low-density amorphous InGaZnO4 (5.24 g/cm³), Zn atom (neighbours O at 1.90, 1.92 and 1.93 Å; H at 1.79 Å; nearest metal In at 2.94 Å; 1.79 Å from the defect) at interstitial H (charge -1; as H on metal; nearest metals Zn at 1.8 Å, In at 1.9 Å, In at 2.8 Å, Ga at 2.8 Å and In at 3.1 Å) | LAK on r2SCAN geometries (remark: such values missed their lab check; a learned potential made the glass; usually not the lowest form at this charge) | ⁶⁷Zn C_Q 29.4 MHz | EFG tensor asymmetry 0.42